CrZrTe4 (space group P2/m) / PBEsol / mean current spin polarization ⟨P⟩ (e-ph scattering only) -41 % / max. current spin polarization P_max over all directions (e–ph scattering only) 62 % / magnitude of the average transport spin polarization (electron–phonon scattering only) 41 % / phonon-limited electrical resistivity at 300 K in the lowest-resistivity direction 35.25 μΩ·cm
D03 Fe3Ni / PBEsol / mean current spin polarization ⟨P⟩ (e-ph scattering only) 94 % / max. current spin polarization P_max over all directions (e–ph scattering only) 94 % / magnitude of the average transport spin polarization (electron–phonon scattering only) 94 % / phonon-limited electrical resistivity at 300 K in the lowest-resistivity direction 4.03 μΩ·cm
Sc3Fe7B2 (space group R-3m) / PBEsol / mean current spin polarization ⟨P⟩ (e-ph scattering only) 55 % / max. current spin polarization P_max over all directions (e–ph scattering only) 77 % / magnitude of the average transport spin polarization (electron–phonon scattering only) 55 % / phonon-limited electrical resistivity at 300 K in the lowest-resistivity direction 36.52 μΩ·cm
Gd2Co2Al (space group Immm) / PBEsol / mean current spin polarization ⟨P⟩ (e-ph scattering only) -8 % / max. current spin polarization P_max over all directions (e–ph scattering only) 20 % / magnitude of the average transport spin polarization (electron–phonon scattering only) 8 % / phonon-limited electrical resistivity at 300 K in the lowest-resistivity direction 39.89 μΩ·cm
Fe8Rh (space group I4/mmm) / PBEsol / mean current spin polarization ⟨P⟩ (e-ph scattering only) 41 % / max. current spin polarization P_max over all directions (e–ph scattering only) 43 % / magnitude of the average transport spin polarization (electron–phonon scattering only) 41 % / phonon-limited electrical resistivity at 300 K in the lowest-resistivity direction 9.23 μΩ·cm
D019 Fe3Ga (space group P63/mmc) / PBEsol / mean current spin polarization ⟨P⟩ (e-ph scattering only) 45 % / max. current spin polarization P_max over all directions (e–ph scattering only) 48 % / magnitude of the average transport spin polarization (electron–phonon scattering only) 45 % / phonon-limited electrical resistivity at 300 K in the lowest-resistivity direction 28.10 μΩ·cm
alpha-cobalt (space group P63/mmc) / PBEsol / mean current spin polarization ⟨P⟩ (e-ph scattering only) 85 % / max. current spin polarization P_max over all directions (e–ph scattering only) 89 % / magnitude of the average transport spin polarization (electron–phonon scattering only) 85 % / phonon-limited electrical resistivity at 300 K in the lowest-resistivity direction 2.36 μΩ·cm
MnCo3Ga4 (space group P4/mmm) / PBEsol / mean current spin polarization ⟨P⟩ (e-ph scattering only) 40 % / max. current spin polarization P_max over all directions (e–ph scattering only) 43 % / magnitude of the average transport spin polarization (electron–phonon scattering only) 40 % / phonon-limited electrical resistivity at 300 K in the lowest-resistivity direction 9.61 μΩ·cm
Fe5Co6Si (space group Immm) / PBEsol / mean current spin polarization ⟨P⟩ (e-ph scattering only) 96 % / max. current spin polarization P_max over all directions (e–ph scattering only) 96 % / magnitude of the average transport spin polarization (electron–phonon scattering only) 96 % / phonon-limited electrical resistivity at 300 K in the lowest-resistivity direction 4.96 μΩ·cm
Ce2Co15Al2 (space group R-3m) / PBEsol / mean current spin polarization ⟨P⟩ (e-ph scattering only) 69 % / max. current spin polarization P_max over all directions (e–ph scattering only) 81 % / magnitude of the average transport spin polarization (electron–phonon scattering only) 69 % / phonon-limited electrical resistivity at 300 K in the lowest-resistivity direction 63.22 μΩ·cm
Fe2Co4GaSi (space group R-3m) / PBEsol / mean current spin polarization ⟨P⟩ (e-ph scattering only) 80 % / max. current spin polarization P_max over all directions (e–ph scattering only) 82 % / magnitude of the average transport spin polarization (electron–phonon scattering only) 80 % / phonon-limited electrical resistivity at 300 K in the lowest-resistivity direction 6.15 μΩ·cm
ScFe6Ga6 (space group Immm) / PBEsol / mean current spin polarization ⟨P⟩ (e-ph scattering only) 50 % / max. current spin polarization P_max over all directions (e–ph scattering only) 72 % / magnitude of the average transport spin polarization (electron–phonon scattering only) 50 % / phonon-limited electrical resistivity at 300 K in the lowest-resistivity direction 11.68 μΩ·cm
Fe13Ga3 (space group Amm2) / PBEsol / mean current spin polarization ⟨P⟩ (e-ph scattering only) 86 % / max. current spin polarization P_max over all directions (e–ph scattering only) 87 % / magnitude of the average transport spin polarization (electron–phonon scattering only) 86 % / phonon-limited electrical resistivity at 300 K in the lowest-resistivity direction 23.20 μΩ·cm
L12 MnPt3 (space group Pm-3m) / PBEsol / mean current spin polarization ⟨P⟩ (e-ph scattering only) 50 % / max. current spin polarization P_max over all directions (e–ph scattering only) 50 % / magnitude of the average transport spin polarization (electron–phonon scattering only) 50 % / phonon-limited electrical resistivity at 300 K in the lowest-resistivity direction 7.65 μΩ·cm
CoPd2 (space group Immm) / PBEsol / mean current spin polarization ⟨P⟩ (e-ph scattering only) 90 % / max. current spin polarization P_max over all directions (e–ph scattering only) 91 % / magnitude of the average transport spin polarization (electron–phonon scattering only) 90 % / phonon-limited electrical resistivity at 300 K in the lowest-resistivity direction 2.28 μΩ·cm
ScFe4Al8 (space group I4/mmm) / PBEsol / mean current spin polarization ⟨P⟩ (e-ph scattering only) 30 % / max. current spin polarization P_max over all directions (e–ph scattering only) 59 % / magnitude of the average transport spin polarization (electron–phonon scattering only) 30 % / phonon-limited electrical resistivity at 300 K in the lowest-resistivity direction 17.99 μΩ·cm
ScFe10Si2 (space group Immm) / PBEsol / mean current spin polarization ⟨P⟩ (e-ph scattering only) 71 % / max. current spin polarization P_max over all directions (e–ph scattering only) 76 % / magnitude of the average transport spin polarization (electron–phonon scattering only) 71 % / phonon-limited electrical resistivity at 300 K in the lowest-resistivity direction 44.05 μΩ·cm
FePt5 (space group Cmmm) / PBEsol / mean current spin polarization ⟨P⟩ (e-ph scattering only) 34 % / max. current spin polarization P_max over all directions (e–ph scattering only) 45 % / magnitude of the average transport spin polarization (electron–phonon scattering only) 34 % / phonon-limited electrical resistivity at 300 K in the lowest-resistivity direction 11.21 μΩ·cm
Mn5Co6Ga (space group Cmmm) / PBEsol / mean current spin polarization ⟨P⟩ (e-ph scattering only) 72 % / max. current spin polarization P_max over all directions (e–ph scattering only) 75 % / magnitude of the average transport spin polarization (electron–phonon scattering only) 72 % / phonon-limited electrical resistivity at 300 K in the lowest-resistivity direction 30.76 μΩ·cm
Co5Pt (space group C2/m) / PBEsol / mean current spin polarization ⟨P⟩ (e-ph scattering only) 91 % / max. current spin polarization P_max over all directions (e–ph scattering only) 93 % / magnitude of the average transport spin polarization (electron–phonon scattering only) 91 % / phonon-limited electrical resistivity at 300 K in the lowest-resistivity direction 2.95 μΩ·cm
Mn2CoSn3 (space group Cmmm) / PBEsol / mean current spin polarization ⟨P⟩ (e-ph scattering only) 77 % / max. current spin polarization P_max over all directions (e–ph scattering only) 88 % / magnitude of the average transport spin polarization (electron–phonon scattering only) 77 % / phonon-limited electrical resistivity at 300 K in the lowest-resistivity direction 6.32 μΩ·cm
cubic Laves phase GdNi2 / PBEsol / mean current spin polarization ⟨P⟩ (e-ph scattering only) 13 % / max. current spin polarization P_max over all directions (e–ph scattering only) 13 % / magnitude of the average transport spin polarization (electron–phonon scattering only) 13 % / phonon-limited electrical resistivity at 300 K in the lowest-resistivity direction 24.62 μΩ·cm
Fe3Al (space group Fm-3m) / PBEsol / mean current spin polarization ⟨P⟩ (e-ph scattering only) 51 % / max. current spin polarization P_max over all directions (e–ph scattering only) 51 % / magnitude of the average transport spin polarization (electron–phonon scattering only) 51 % / phonon-limited electrical resistivity at 300 K in the lowest-resistivity direction 15.96 μΩ·cm
FeCo3Ge (space group Cmcm) / PBEsol / mean current spin polarization ⟨P⟩ (e-ph scattering only) 95 % / max. current spin polarization P_max over all directions (e–ph scattering only) 99 % / magnitude of the average transport spin polarization (electron–phonon scattering only) 95 % / phonon-limited electrical resistivity at 300 K in the lowest-resistivity direction 8.63 μΩ·cm